reaction MoH2Cp2* + O* → MoH2(cyclo[CCHCHCHCH])(Cp)* + OH* on Mo(321); harmonic transition-state theory on optB88-vdW//rev-vdW-DF2 (remark: the same calculation in rev-vdW-DF2 missed its lab check on barriers; a much lower path may exist); log10 of the forward rate constant in s⁻¹ (200 °C, per site at unit coverages) -8.7; log10 of the forward rate constant in s⁻¹ (300 °C, per site at unit coverages) -4.9; log10 of the forward rate constant in s⁻¹ (400 °C, per site at unit coverages) -2.2; log10 of the backward rate constant in s⁻¹ (300 °C, per site at unit coverages) -9.3
the reaction CH3C(CH2)(O)C(CH)CH2* + O* → CH3C(CH)(O)C(CH)CH2* + OH* on Ru(10-11); harmonic transition-state theory on optB88-vdW//rev-vdW-DF2 (remark: the same calculation in rev-vdW-DF2 missed its lab check on barriers); log10 of the forward rate constant in s⁻¹ (200 °C, per site at unit coverages) -2.5; log10 of the forward rate constant in s⁻¹ (300 °C, per site at unit coverages) 0.3; log10 of the forward rate constant in s⁻¹ (400 °C, per site at unit coverages) 2.2; log10 of the backward rate constant in s⁻¹ (300 °C, per site at unit coverages) 5.4
reaction TaH3(Cp)* → TaH3* + (Cp)* on Si-terminated TaSi2(10-12); harmonic transition-state theory on r2SCAN+rVV10//rev-vdW-DF2 (remark: the same calculation in rev-vdW-DF2 missed its lab check on barriers; the surface itself rearranges; a much lower path may exist; DFT didn't follow the whole path); log10 of the forward rate constant in s⁻¹ (200 °C) -16.8; log10 of the forward rate constant in s⁻¹ (300 °C) -11.7; log10 of the forward rate constant in s⁻¹ (400 °C) -8.1; log10 of the backward rate constant in s⁻¹ (300 °C, per site at unit coverages) 0.7
decomposition of surface-bound CHCHC(O)CHCC to surface-bound CCHC(O)CHCC and hydrogen adatom on Rh(211); harmonic transition-state theory on r2SCAN+rVV10//rev-vdW-DF2 (remark: the same calculation in rev-vdW-DF2 missed its lab check on barriers; the slab's lower magnetic state isn't used); log10 of the forward rate constant in s⁻¹ (200 °C) 8.6; log10 of the forward rate constant in s⁻¹ (300 °C) 9.4; log10 of the forward rate constant in s⁻¹ (400 °C) 9.9; log10 of the backward rate constant in s⁻¹ (300 °C, per site at unit coverages) 6.5